Simulation summary

Ge3SiO8 in P2/m / rVV10 / hole eff. mass (directional harmonic avg.): 1.350 m₀